Simulation summary

a (10-10)-oriented Hf3RhPd2Al3 surface (#189) (18.6-Å-thick slab) was studied in DFT-HSE06, where its work function φ equals 3.94 eV.
The (11-20) surface of Sr2NiCu3Si2 (P3m1) (4.1 Å film) was studied in WC, where its work function φ equals 2.90 eV.
a (001)-oriented FePd3Au surface (#15) (4.5-Å-thick slab) was studied in DFT-r2SCAN, where its work function φ equals 5.05 eV.
Within DFT-PBEsol, a (101)-oriented Zr4AlAs surface (#124) (8.4-Å-thick slab) is found to have a work function φ of 3.62 eV.